Calculated properties

Cmcm LaRh(001) on Fm-3m Li2S(111), fit 2 | r2SCAN+rVV10 | minimum distance across the interface d_min 2.46 Å | interface dipole Δ 1.24 eV
RbErO₂ (10-14) (R-3m) with a NaErS₂ (0001) (R-3m) overlayer | r2SCAN+rVV10 | work of separation 0.693 J/m^2 | minimum distance across the interface d_min 2.17 Å | interface dipole Δ -0.459 eV
R-3c GaF3(10-14) on Fm-3m BaSe(100) | r2SCAN+rVV10 with HSE06 band edges | VBM of the film relative to the substrate -5.22 eV | CBM of the film relative to the substrate -0.127 eV
TiS₃ (001) (P2₁/m) with a CuAlO₂ (11-20) (R-3m) overlayer, lattice match 2 | r2SCAN+rVV10 | work of separation 0.493 J/m^2 | minimum distance across the interface d_min 2.62 Å | interface dipole Δ -0.430 eV
FeSe₂ (001) (Pnnm) with a NiTe₂ (0001) (P-3m1) overlayer | r2SCAN+rVV10 (remark: this method failed a lab check: work of separation) | work of separation 0.628 J/m^2
ZnO (0001)B (P6₃mc) with a MoS₂ (0001) (P6₃/mmc) overlayer, lattice match 2 | r2SCAN+rVV10 with HSE06 band edges | VBM of the film relative to the substrate 0.144 eV | CBM of the film relative to the substrate -0.931 eV
Fd-3m Si(100) on I-42d AgInTe2(110), fit 2 | r2SCAN+rVV10 | work of separation 1.20 J/m^2 | minimum distance across the interface d_min 2.39 Å | interface dipole Δ 0.283 eV
I-4 Ni3P(110) on Fm-3m Au(100) | r2SCAN+rVV10 | work of separation 2.55 J/m^2 | minimum distance across the interface d_min 2.55 Å | work function difference (film minus the substrate) -0.328 eV
CdSe (110) (F-43m) with a BaNb₄O₆ (001) (P4/mmm) overlayer | r2SCAN+rVV10 (remark: this method failed a lab check: work of separation) | work of separation 0.643 J/m^2
Ag (111) contact to single-layer ZrSe₃ | r2SCAN+rVV10 with HSE06 band edges (remark: the sheet didn't stay whole; this method failed a lab check: a barrier's change between two contacts, against spectra) | electron injection barrier 0.320 eV | hole injection barrier 0.904 eV
Pm-3n V3Si(110) on F-43m NdPdBi(110) | r2SCAN+rVV10 | minimum distance across the interface d_min 2.55 Å | interface dipole Δ 1.21 eV
Pnma NiGe(001) on I-42d SiO2(110) | r2SCAN+rVV10 with HSE06 band edges (remark: this method failed a lab check: a barrier's change between two metals on one substrate) | electron injection barrier 3.43 eV | hole injection barrier 4.40 eV
LiBr (100) (Fm-3m) with a Cs₂PtC₂ (10-10) (P-3m1) overlayer | r2SCAN+rVV10 | work of separation 0.168 J/m^2 | minimum distance across the interface d_min 3.46 Å | interface dipole Δ -0.218 eV
C2/m Nb6C5(110) on P-3m1 Ge2Sb2Te5(0001) | r2SCAN+rVV10 (remark: this method failed a lab check: work of separation) | work of separation 1.73 J/m^2
PtCoO₂ (01-12) (R-3m)/ScAuSn (110) (F-43m) | r2SCAN+rVV10 with HSE06 band edges (remark: this method failed a lab check: a barrier's change between two metals on one substrate) | electron injection barrier 0.298 eV | hole injection barrier -0.142 eV
Ga₂AsSb (110) with a V overlayer | r2SCAN | specific interface energy γ_i 0.568 J/m^2